Relaxed structures from a DFT study of Au on Si's site in SiGe (F-43m)

They can include metastable forms and reference structures, such as a clean host or a free molecule. Learned potentials proposed many of the starting structures, and made any amorphous part.

A periodic cell (AuGe128Si127, charge -1), relaxed in HSE06:
256
Lattice="-11.1025 11.1025 11.1025 11.1025 -11.1025 11.1025 11.1025 11.1025 -11.1025" pbc="T T T"
Si 6.954 9.702 -6.949
Si 12.491 9.697 -6.946
Ge 11.106 8.301 -5.564
Ge 8.36 11.097 -5.584
Ge 5.562 13.881 -5.562
Si 4.157 4.172 -4.156
Si 9.712 4.163 -4.15
Si 15.277 4.161 -4.152
Si 6.942 6.939 -4.166
Si 12.494 6.925 -4.164
Si 4.174 9.718 -4.175
Si 9.724 9.702 -4.179
Si 6.986 12.493 -4.211
Ge 2.77 2.784 -2.765
Ge 8.315 2.778 -2.764
Ge 13.882 2.774 -2.768
Ge 5.546 5.564 -2.771
Ge 11.101 5.551 -2.768
Ge 8.334 8.325 -2.78
Ge 13.875 8.321 -2.778
Ge 5.619 11.101 -2.843
Ge 5.551 16.645 -2.776
Ge 2.772 19.403 -2.762
Si 4.263 12.502 -1.487
Si 4.142 1.39 -1.366
Si 9.705 1.386 -1.381
Si 15.275 1.391 -1.381
Si 1.388 4.182 -1.38
Si 6.931 4.172 -1.381
Si 12.49 4.16 -1.384
Si 9.717 6.941 -1.385
Si 15.263 6.938 -1.385
Si 4.162 6.965 -1.386
Si 6.95 9.718 -1.399
Si 1.419 9.785 -1.378
Si 4.145 17.995 -1.369
Si 1.386 20.8 -1.38
Ge 2.876 11.222 -0.1
Ge 2.765 -0.01 0.01
Ge 8.315 -0.005 0.004
Ge 13.882 0.002 0.002
Ge 19.439 -0.007 0.006
Ge 0.009 2.786 0.01
Ge 5.541 2.783 0.006
Ge 11.098 2.774 0.002
Ge 16.665 2.781 0.004
Ge 13.877 5.549 0.002
Ge 2.772 5.579 0.004
Ge 8.323 5.558 0.003
Ge 11.104 8.33 0.001
Ge 0.016 8.403 0.017
Ge 5.55 8.354 0.005
Ge 8.334 11.105 -0.004
Ge 5.568 13.875 -0.01
Ge 2.758 16.579 0.017
Ge 0.003 19.402 0.004
Si 9.71 -1.389 1.389
Si 15.27 -1.389 1.388
Si 1.387 1.388 1.388
Si 6.928 1.388 1.388
Si 12.49 1.388 1.388
Si 18.052 1.388 1.388
Si -1.381 4.182 1.389
Si 4.155 4.182 1.387
Si 9.71 4.165 1.388
Si 15.27 4.165 1.389
Si 12.49 6.939 1.388
Si 1.387 6.981 1.388
Si 6.938 6.953 1.384
Si 9.718 9.718 1.388
Si -1.379 9.785 1.42
Si 4.154 9.785 1.356
Au 1.387 12.491 1.388
Si 6.949 12.491 1.388
Si 4.154 15.196 1.42
Si 1.387 18.001 1.388
Si -1.381 20.8 1.387
Ge 13.877 -2.773 2.774
Ge 0.009 -0.01 2.766
Ge 5.541 -0.007 2.77
Ge 11.098 0.002 2.774
Ge 16.665 -0.005 2.773
Ge -2.766 2.784 2.77
Ge 2.765 2.786 2.766
Ge 8.315 2.781 2.773
Ge 13.882 2.774 2.774
Ge 11.103 5.549 2.774
Ge 0.003 5.579 2.773
Ge 5.538 5.578 2.772
Ge 8.334 8.328 2.777
Ge 2.759 8.403 2.759
Ge 5.568 11.106 2.787
Ge 0.016 16.579 2.759
Ge 5.549 16.627 2.772
Ge -2.763 19.403 2.772
Ge 2.772 19.402 2.773
Ge -0.101 11.222 2.877
Ge 2.876 13.758 2.877
Si -1.367 1.39 4.143
Si 4.142 1.386 4.143
Si 4.145 6.986 4.146
Si -1.37 17.996 4.146
Si 15.263 -4.162 4.161
Si 6.931 -1.395 4.157
Si 12.49 -1.384 4.16
Si 9.705 1.391 4.158
Si 15.275 1.385 4.158
Si -4.157 4.172 4.157
Si 1.386 4.182 4.156
Si 6.923 4.177 4.154
Si 12.49 4.16 4.16
Si 9.717 6.938 4.161
Si -1.387 6.965 4.163
Si -4.175 9.718 4.175
Si 6.952 9.716 4.166
Si 1.355 9.785 4.155
Si 1.419 15.196 4.155
Si 4.162 18.016 4.163
Si -1.488 12.502 4.263
Si 4.263 12.479 4.264
Ge 5.546 -2.788 5.547
Ge 11.101 -2.774 5.544
Ge 16.658 -2.778 5.543
Ge 2.77 -0.007 5.541
Ge 8.315 -0.002 5.54
Ge 13.882 0.002 5.544
Ge 0.005 2.784 5.541
Ge 5.518 2.782 5.518
Ge 11.098 2.774 5.544
Ge -2.771 5.564 5.547
Ge 2.772 5.578 5.538
Ge 8.322 5.554 5.543
Ge 13.878 5.551 5.545
Ge 8.335 -5.548 5.556
Ge 13.875 -5.545 5.555
Ge 5.551 8.337 5.552
Ge 11.105 8.321 5.555
Ge 0.004 8.354 5.55
Ge -2.844 11.101 5.62
Ge 2.786 11.106 5.569
Ge 8.338 11.101 5.563
Ge -5.563 13.881 5.563
Ge -0.011 13.875 5.569
Ge 5.619 13.881 5.62
Ge -2.777 16.645 5.552
Ge 2.771 16.627 5.55
Si 6.942 -4.162 6.943
Si 12.494 -4.149 6.94
Si 4.157 -1.395 6.932
Si 9.712 -1.387 6.927
Si 1.387 1.388 6.929
Si 6.891 1.386 6.892
Si 12.49 1.388 6.929
Si -1.382 4.172 6.932
Si 4.153 4.177 6.924
Si 9.703 4.161 6.928
Si 15.268 4.163 6.927
Si -4.167 6.939 6.943
Si 6.936 6.94 6.936
Si 12.486 6.925 6.94
Si 1.383 6.953 6.938
Si 9.721 9.707 6.947
Si 9.724 -6.926 6.955
Si -6.95 9.702 6.955
Si -1.399 9.718 6.951
Si 4.166 9.716 6.953
Si -4.212 12.493 6.987
Si 1.387 12.491 6.95
Si 6.986 12.489 6.987
Ge 5.556 -5.548 8.335
Ge 11.106 -5.524 8.34
Ge 8.326 -2.766 8.327
Ge 13.873 -2.749 8.329
Ge 0.003 -0.005 8.315
Ge 5.54 -0.002 8.316
Ge 11.092 0.003 8.31
Ge -2.765 2.778 8.316
Ge 2.772 2.781 8.315
Ge 8.258 2.778 8.259
Ge 13.888 2.773 8.31
Ge 11.106 5.525 8.328
Ge 0.002 5.558 8.324
Ge 5.543 5.554 8.322
Ge -2.781 8.325 8.335
Ge 2.776 8.328 8.334
Ge 8.331 8.315 8.332
Ge -0.005 11.105 8.335
Ge 5.562 11.101 8.339
Ge 8.36 -8.321 8.36
Ge -5.585 11.097 8.36
Si 9.615 1.377 9.616
Si 9.735 -9.716 9.736
Si 6.954 -6.926 9.725
Si 9.732 -4.117 9.733
Si 1.388 -1.389 9.711
Si 6.926 -1.387 9.713
Si -1.382 1.385 9.705
Si 4.157 1.391 9.705
Si 12.458 4.094 9.724
Si -4.151 4.163 9.713
Si 1.387 4.165 9.711
Si 6.927 4.161 9.704
Si -1.386 6.941 9.718
Si 4.16 6.938 9.717
Si 9.715 6.914 9.716
Si -4.18 9.702 9.725
Si 1.388 9.718 9.719
Si 6.946 9.707 9.722
Ge 11.002 2.657 11.003
Ge 8.339 -5.524 11.106
Ge 5.544 -2.774 11.102
Ge 2.773 0.002 11.098
Ge 8.31 0.003 11.093
Ge 0.001 2.774 11.098
Ge 5.544 2.774 11.098
Ge 2.773 5.549 11.104
Ge 8.328 5.525 11.107
Ge -2.769 5.551 11.102
Ge -5.565 8.301 11.106
Ge 0 8.33 11.105
Ge 5.554 8.321 11.106
Si 6.94 -4.149 12.495
Si 4.159 -1.384 12.49
Si 1.387 1.388 12.491
Si 6.928 1.388 12.491
Si 9.723 4.094 12.458
Si -1.384 4.16 12.49
Si 4.159 4.16 12.491
Si -4.165 6.925 12.495
Si 1.387 6.939 12.491
Si 6.94 6.925 12.486
Si -6.947 9.697 12.492
Ge 5.554 -5.545 13.876
Ge 2.773 -2.773 13.878
Ge 8.328 -2.749 13.874
Ge 0.001 0.002 13.883
Ge 5.543 0.002 13.883
Ge -2.769 2.774 13.883
Ge 2.773 2.774 13.883
Ge 8.309 2.773 13.889
Ge 0.001 5.549 13.878
Ge 5.544 5.551 13.879
Ge -2.779 8.321 13.876
Si 4.16 -4.162 15.264
Si 1.387 -1.389 15.27
Si -1.382 1.391 15.276
Si 4.157 1.385 15.276
Si -4.152 4.161 15.277
Si 1.388 4.165 15.27
Si 6.926 4.163 15.269
Si -1.385 6.938 15.264
Ge 5.543 -2.778 16.659
Ge 2.772 -0.005 16.666
Ge 0.003 2.781 16.666
Si 1.387 1.388 18.053
Ge 0.005 -0.007 19.44

A periodic cell (AuGe128Si127, charge +1), relaxed in DD-r2SCAN (7.7% exact exchange):
256
Lattice="-11.077 11.077 11.077 11.077 -11.077 11.077 11.077 11.077 -11.077" pbc="T T T"
Si 6.932 9.686 -6.932
Si 12.462 9.689 -6.919
Ge 8.32 11.073 -5.555
Ge 8.311 5.535 -5.532
Ge 13.853 5.561 -5.489
Ge 11.078 8.302 -5.536
Si 4.154 4.155 -4.156
Si 6.921 6.925 -4.154
Si 9.691 9.692 -4.156
Si 6.94 12.468 -4.183
Si 9.678 4.168 -4.114
Si 15.234 4.157 -4.126
Si 12.455 6.94 -4.124
Ge 2.768 2.77 -2.771
Ge 5.535 5.543 -2.769
Ge 8.303 8.31 -2.769
Ge 5.561 11.07 -2.818
Ge 8.301 13.845 -2.771
Ge 5.534 16.612 -2.775
Ge 8.296 2.773 -2.745
Ge 13.849 2.772 -2.744
Ge 11.073 5.55 -2.745
Si 4.179 12.48 -1.462
Si 4.144 1.387 -1.377
Si 9.685 1.385 -1.369
Si 15.238 1.384 -1.369
Si 6.909 4.162 -1.372
Si 12.461 4.161 -1.369
Si 4.142 6.932 -1.39
Si 9.684 6.936 -1.372
Si 6.914 9.704 -1.39
Si 9.688 12.461 -1.388
Si 6.909 15.224 -1.385
Si 4.147 17.986 -1.385
Ge 2.756 11.09 -0.175
Ge 8.298 -0.005 0.007
Ge 13.852 -0.007 0.007
Ge 19.395 -0.003 0.006
Ge 0.006 2.773 0.001
Ge 5.527 2.772 0.006
Ge 11.07 2.776 0.007
Ge 16.625 2.774 0.007
Ge 2.764 5.545 -0.002
Ge 13.85 5.548 0.007
Ge 8.287 5.559 0.004
Ge 0.014 8.328 -0.001
Ge 5.499 8.346 -0.008
Ge 11.074 8.318 0.006
Ge 8.301 11.081 -0.002
Ge 5.518 13.831 -0.001
Ge 2.754 16.595 -0.001
Ge 0.004 19.378 -0.002
Si 1.384 1.384 1.385
Si 6.913 1.384 1.385
Si 12.461 1.384 1.385
Si 18.009 1.384 1.385
Si -1.376 4.16 1.384
Si 4.145 4.16 1.386
Si 9.679 4.167 1.386
Si 15.244 4.167 1.384
Si 1.384 6.932 1.385
Si 12.461 6.933 1.385
Si 6.894 6.951 1.387
Si 9.686 9.701 1.386
Si -1.316 9.762 1.39
Si 4.084 9.762 1.38
Au 1.384 12.462 1.385
Si 6.914 12.461 1.385
Si -1.316 15.161 1.38
Si 4.084 15.161 1.39
Si 1.384 17.991 1.385
Si -1.376 20.763 1.386
Ge 0.006 -0.004 2.768
Ge 5.527 -0.003 2.764
Ge 11.07 -0.007 2.763
Ge 16.625 -0.005 2.762
Ge -2.759 2.772 2.764
Ge 2.762 2.773 2.768
Ge 8.298 2.774 2.762
Ge 13.852 2.776 2.763
Ge 0.004 5.545 2.772
Ge 11.072 5.548 2.762
Ge 5.525 5.55 2.767
Ge -2.731 8.346 2.778
Ge 2.754 8.328 2.771
Ge 8.295 8.32 2.767
Ge 5.518 11.092 2.771
Ge -2.75 13.831 2.771
Ge 8.301 13.841 2.772
Ge 0.014 16.595 2.771
Ge 5.499 16.576 2.778
Ge -2.757 19.373 2.767
Ge 2.764 19.378 2.772
Ge 0.013 11.09 2.945
Ge 2.756 13.833 2.945
Si 6.909 -1.393 4.141
Si 12.461 -1.392 4.139
Si -1.375 1.387 4.147
Si 4.144 1.382 4.146
Si 9.685 1.384 4.139
Si 15.238 1.385 4.139
Si -4.141 4.162 4.141
Si 6.913 4.16 4.145
Si 12.461 4.161 4.139
Si 9.686 6.932 4.145
Si 1.384 4.157 4.158
Si -1.374 6.932 4.159
Si 4.147 6.937 4.155
Si -4.145 9.704 4.16
Si 1.403 9.667 4.232
Si 6.909 9.698 4.155
Si 4.179 12.443 4.232
Si -1.411 12.48 4.232
Si 9.688 12.462 4.158
Si -4.141 15.224 4.155
Si 6.914 15.219 4.159
Si 1.365 15.256 4.232
Si -1.379 17.986 4.155
Si 4.142 17.991 4.159
Ge 5.535 -2.774 5.539
Ge 11.073 -2.781 5.515
Ge 16.622 -2.777 5.522
Ge 2.768 -0.001 5.54
Ge 8.296 -0.004 5.515
Ge 13.849 -0.003 5.514
Ge 0 2.77 5.54
Ge 5.525 2.773 5.522
Ge 11.073 2.772 5.514
Ge 16.627 2.773 5.515
Ge -2.767 5.543 5.539
Ge 2.767 5.544 5.541
Ge 8.3 5.546 5.522
Ge 13.849 5.55 5.515
Ge -5.535 8.31 5.539
Ge 5.534 8.311 5.545
Ge 11.072 8.321 5.522
Ge 8.301 11.078 5.541
Ge -5.533 13.845 5.541
Ge -0.007 8.285 5.588
Ge -2.792 11.07 5.588
Ge 2.78 11.065 5.6
Ge -0.012 13.858 5.6
Ge 5.561 13.853 5.588
Si 9.691 -6.923 6.925
Si 6.921 -4.156 6.924
Si 12.455 -4.171 6.894
Si 4.154 -1.386 6.925
Si 9.678 -1.399 6.884
Si 15.234 -1.388 6.896
Si 1.384 1.384 6.923
Si 6.906 1.378 6.894
Si 12.461 1.384 6.888
Si -1.386 4.155 6.925
Si 4.154 4.154 6.921
Si 9.689 4.157 6.896
Si 15.244 4.168 6.884
Si -4.153 6.925 6.924
Si 6.924 6.921 6.923
Si 12.468 6.94 6.894
Si -6.923 9.692 6.925
Si 9.691 9.691 6.921
Si 1.391 6.906 6.953
Si -1.388 9.689 6.951
Si 4.167 9.678 6.963
Si -4.171 12.468 6.953
Si 1.384 12.461 6.959
Si 6.94 12.455 6.953
Ge 11.065 -0.012 8.247
Ge 13.857 2.781 8.247
Ge 8.32 -8.304 8.324
Ge 5.545 -5.531 8.324
Ge 11.078 -5.533 8.306
Ge 2.773 -2.756 8.324
Ge 8.311 -2.766 8.302
Ge 13.853 -2.792 8.259
Ge -0.002 0 8.306
Ge 5.544 0.001 8.306
Ge 2.77 2.769 8.306
Ge 8.285 2.776 8.259
Ge -0.005 5.525 8.324
Ge 5.542 5.536 8.308
Ge 11.07 5.561 8.259
Ge -2.777 8.3 8.324
Ge 2.772 8.296 8.332
Ge 8.31 8.303 8.308
Ge 13.844 8.302 8.306
Ge -5.552 11.073 8.324
Ge -0.004 11.074 8.333
Ge 5.55 11.073 8.332
Si 12.442 -1.41 9.615
Si 9.666 1.366 9.615
Si 12.48 4.179 9.615
Si 9.702 -9.695 9.7
Si 6.932 -6.917 9.702
Si 12.462 -6.92 9.689
Si 4.159 -4.145 9.702
Si 9.698 -4.14 9.692
Si 1.382 -1.375 9.7
Si 6.936 -1.379 9.692
Si 4.157 1.385 9.689
Si 1.386 4.144 9.7
Si 6.932 4.142 9.687
Si -1.391 6.914 9.702
Si 4.162 6.91 9.705
Si 9.703 6.914 9.687
Si -4.164 9.686 9.702
Si 1.384 9.685 9.708
Si 6.936 9.684 9.705
Si 12.461 9.689 9.689
Ge 11.09 2.756 10.902
Ge 8.32 -5.527 11.08
Ge 5.55 -2.757 11.08
Ge 2.772 0.006 11.078
Ge 8.327 0.015 11.076
Ge -0.004 2.763 11.078
Ge 5.545 2.764 11.075
Ge -2.782 5.526 11.08
Ge 2.772 5.528 11.083
Ge 8.346 5.499 11.069
Ge -5.552 8.296 11.08
Ge -0.005 8.298 11.084
Ge 5.558 8.287 11.081
Ge -8.315 11.073 11.078
Si 6.951 -4.126 12.46
Si 4.16 -1.376 12.461
Si 1.384 1.384 12.462
Si 6.932 1.384 12.462
Si -1.391 4.145 12.461
Si 4.16 4.145 12.463
Si -4.183 6.894 12.46
Si 1.384 6.913 12.462
Si 6.951 6.894 12.464
Si -6.932 9.686 12.461
Si -1.398 9.679 12.461
Si 4.166 9.679 12.463
Ge 5.558 -5.518 13.843
Ge 2.772 -2.759 13.841
Ge -0.004 0.006 13.845
Ge 5.545 0.004 13.849
Ge 2.772 2.763 13.845
Ge -0.003 5.528 13.841
Ge 5.55 5.526 13.844
Ge -2.79 8.287 13.843
Ge 2.773 8.298 13.839
Si 4.162 -4.141 15.218
Si 1.386 -1.375 15.224
Si 4.157 1.384 15.235
Si 1.382 4.144 15.224
Si -1.393 6.91 15.218
Si 4.159 6.914 15.222
Ge 2.77 0 16.617
Ge -0.001 2.769 16.617
Ge -2.774 5.536 16.616
Ge 2.773 5.525 16.599
Si 1.384 1.384 18
Ge 0 -0.001 19.383

A periodic cell (AuGe128Si127, net moment 1 μB), relaxed in DD-r2SCAN (7.7% exact exchange):
256
Lattice="-11.077 11.077 11.077 11.077 -11.077 11.077 11.077 11.077 -11.077" pbc="T T T"
Si 9.694 9.696 -9.691
Ge 8.308 8.312 -8.307
Si 9.692 6.931 -6.921
Ge 8.314 5.538 -5.539
Ge 13.846 5.566 -5.51
Ge 11.074 8.315 -5.532
Ge 8.302 11.078 -5.535
Si 6.922 6.922 -4.155
Si 6.912 12.463 -4.153
Si 9.692 4.156 -4.145
Si 15.224 4.157 -4.147
Si 12.456 6.944 -4.133
Si 9.685 9.697 -4.148
Ge 8.308 2.77 -2.764
Ge 13.843 2.771 -2.761
Ge 5.539 5.535 -2.772
Ge 11.074 5.545 -2.762
Ge 8.297 8.311 -2.765
Ge 5.518 11.079 -2.769
Ge 8.294 13.842 -2.762
Ge 5.533 16.618 -2.772
Si 4.154 1.385 -1.387
Si 9.693 1.386 -1.38
Si 15.228 1.385 -1.38
Si 6.921 4.154 -1.382
Si 12.462 4.162 -1.379
Si 17.998 4.152 -1.384
Si 4.147 6.917 -1.388
Si 9.685 6.929 -1.38
Si 6.903 9.697 -1.38
Si 4.111 12.47 -1.384
Si 9.683 12.46 -1.38
Si 6.902 15.226 -1.379
Ge 2.734 11.018 -0.061
Ge 2.767 0.002 -0.002
Ge 8.309 0.001 0.002
Ge 13.844 -0.002 0.002
Ge 19.386 0.002 0.001
Ge 5.537 2.767 0
Ge 11.076 2.774 0.002
Ge 16.614 2.769 0.002
Ge 2.766 5.531 -0.002
Ge 8.301 5.542 0.001
Ge 13.851 5.547 0.002
Ge -0.002 8.294 0.004
Ge 5.518 8.309 0.002
Ge 11.073 8.314 0.002
Ge 8.292 11.079 0.002
Ge 5.506 13.841 0.005
Ge 2.762 16.639 -0.019
Si 4.151 -1.38 1.385
Si 15.231 -1.387 1.385
Si 1.383 1.385 1.385
Si 6.923 1.385 1.385
Si 12.46 1.385 1.385
Si 18 1.385 1.385
Si 4.151 4.15 1.384
Si -1.383 4.15 1.384
Si 9.69 4.158 1.385
Si 15.231 4.156 1.384
Si 1.384 6.912 1.388
Si 6.911 6.925 1.386
Si 12.462 6.931 1.384
Si -1.339 9.696 1.416
Si 4.11 9.694 1.392
Si 9.683 9.697 1.383
Au 1.284 12.462 1.385
Si 6.901 12.462 1.385
Si -1.339 15.228 1.353
Si 4.11 15.229 1.377
Si 1.384 18.012 1.382
Ge 2.766 -2.762 2.771
Ge 0 0.001 2.774
Ge 5.537 0.002 2.769
Ge 11.076 -0.004 2.768
Ge 16.614 0 2.767
Ge -2.768 2.767 2.768
Ge 2.767 2.767 2.772
Ge 8.309 2.768 2.767
Ge 13.844 2.772 2.767
Ge -0.001 5.53 2.774
Ge 5.537 5.531 2.77
Ge 11.074 5.547 2.765
Ge -2.756 8.304 2.774
Ge 2.762 8.284 2.789
Ge 8.294 8.315 2.766
Ge 5.506 11.082 2.765
Ge -2.711 13.829 2.752
Ge 8.292 13.844 2.768
Ge 2.734 13.905 2.831
Ge -0.002 16.629 2.766
Ge 5.518 16.614 2.768
Ge 0.087 10.956 2.894
Si 12.462 -1.392 4.148
Si 15.228 1.384 4.149
Si 12.46 4.161 4.148
Si 9.686 6.934 4.145
Si 6.902 9.697 4.149
Si 9.683 12.463 4.149
Si -4.117 15.216 4.139
Si 6.903 15.226 4.15
Si 4.147 -4.147 4.157
Si 1.385 -1.379 4.162
Si 6.921 -1.384 4.152
Si 17.998 -1.383 4.153
Si -1.387 1.385 4.158
Si 4.154 1.384 4.156
Si 9.693 1.384 4.15
Si 1.383 4.148 4.161
Si 6.924 4.151 4.151
Si -1.384 6.91 4.166
Si 4.156 6.907 4.162
Si -4.14 9.692 4.154
Si -1.341 12.431 4.153
Si 4.111 12.454 4.154
Si 1.36 15.272 4.196
Si 1.39 9.586 4.262
Ge 5.539 -2.766 5.542
Ge 11.074 -2.776 5.531
Ge 16.616 -2.772 5.535
Ge 2.773 0.002 5.547
Ge 8.308 -0.001 5.534
Ge 13.843 -0.002 5.53
Ge -0.003 2.765 5.547
Ge 5.541 2.768 5.539
Ge 11.076 2.774 5.53
Ge 16.614 2.77 5.53
Ge -2.773 5.529 5.544
Ge 8.303 5.544 5.528
Ge 13.847 5.55 5.526
Ge -5.533 8.31 5.536
Ge 5.533 8.305 5.541
Ge 11.072 8.341 5.505
Ge -2.757 11.073 5.544
Ge 8.294 11.081 5.532
Ge -5.518 13.845 5.528
Ge 5.518 13.845 5.539
Ge 2.77 5.526 5.55
Ge -0.008 8.234 5.613
Ge 2.763 11.057 5.563
Ge -0.003 13.843 5.553
Si 6.922 -4.152 6.925
Si 12.456 -4.174 6.903
Si 4.163 -1.379 6.933
Si 9.692 -1.386 6.914
Si 15.224 -1.388 6.916
Si 1.385 1.384 6.931
Si 6.931 1.386 6.921
Si 12.461 1.388 6.911
Si -1.391 4.146 6.934
Si 4.159 4.146 6.93
Si 9.693 4.166 6.909
Si 15.234 4.162 6.906
Si -4.154 6.922 6.924
Si 6.923 6.924 6.922
Si 12.464 6.972 6.874
Si -6.918 9.7 6.917
Si -1.384 9.681 6.937
Si 4.157 9.685 6.94
Si 9.686 9.701 6.913
Si -4.146 12.46 6.925
Si 1.384 12.459 6.936
Si 6.912 12.46 6.922
Si -6.914 15.226 6.913
Si 1.387 6.874 6.973
Ge 11.069 5.613 8.234
Ge 5.539 -5.535 8.312
Ge 11.074 -5.546 8.302
Ge 2.774 -2.756 8.322
Ge 8.314 -2.769 8.308
Ge 13.846 -2.797 8.28
Ge -0.004 0.002 8.314
Ge 5.559 0.002 8.318
Ge 11.074 0.004 8.293
Ge 2.774 2.763 8.316
Ge 8.32 2.774 8.302
Ge 13.84 2.789 8.283
Ge -0.005 5.505 8.341
Ge 5.544 5.536 8.31
Ge -2.774 8.302 8.318
Ge 2.77 8.296 8.321
Ge 8.304 8.318 8.303
Ge -5.536 11.079 8.307
Ge -0.001 11.072 8.317
Ge 5.537 11.076 8.316
Ge 8.302 13.846 8.305
Si 12.468 4.261 9.585
Si 12.462 -6.928 9.685
Si 9.692 -4.162 9.691
Si 4.163 -4.144 9.698
Si 1.384 -1.376 9.701
Si 6.96 -1.37 9.707
Si 12.437 -1.426 9.651
Si 4.166 1.384 9.698
Si 9.736 1.416 9.693
Si 1.387 4.133 9.713
Si 6.937 4.154 9.692
Si -6.921 6.939 9.685
Si -1.391 6.913 9.701
Si 4.159 6.916 9.7
Si 9.693 6.937 9.681
Si -4.153 9.696 9.695
Si 1.383 9.686 9.699
Si 6.924 9.695 9.696
Si 9.69 12.461 9.688
Ge 11.164 2.891 10.953
Ge 11.077 -8.309 11.073
Ge 8.308 -5.543 11.077
Ge 5.559 -2.759 11.079
Ge 2.776 0.004 11.081
Ge 8.366 0.018 11.094
Ge -0.006 2.76 11.087
Ge 5.556 2.767 11.08
Ge -2.783 5.531 11.081
Ge 2.774 5.53 11.083
Ge 8.321 5.543 11.073
Ge -5.54 8.316 11.077
Ge -0.003 8.3 11.081
Ge 5.542 8.306 11.079
Ge 11.076 8.316 11.072
Si 6.931 -4.155 12.463
Si 4.166 -1.379 12.461
Si 1.386 1.385 12.462
Si 6.95 1.385 12.462
Si -1.394 4.149 12.463
Si 4.166 4.149 12.463
Si -4.166 6.921 12.46
Si 1.385 6.915 12.463
Si 6.931 6.924 12.46
Si -1.388 9.688 12.461
Ge 5.542 -5.537 13.845
Ge 2.774 -2.761 13.84
Ge -0.006 0.01 13.837
Ge 5.556 0.003 13.844
Ge 2.776 2.765 13.843
Ge -0.004 5.532 13.844
Ge 5.559 5.528 13.845
Ge -2.776 8.304 13.846
Ge 2.773 8.299 13.844
Si 6.924 -6.926 15.228
Si 4.159 -4.147 15.223
Si 1.387 -1.364 15.211
Si 4.166 1.386 15.226
Si 1.384 4.145 15.222
Si -1.392 6.917 15.226
Si 4.163 6.913 15.226
Ge 2.774 0.006 16.607
Ge -0.004 2.767 16.61
Ge -2.78 5.535 16.612
Ge 2.774 5.525 16.602
Si 1.385 1.386 17.993
Si -1.392 4.149 17.994
Ge 2.77 -2.757 19.373
Ge -0.003 0.004 19.377
Ge 2.773 2.767 19.376
Si 1.383 -1.378 20.763
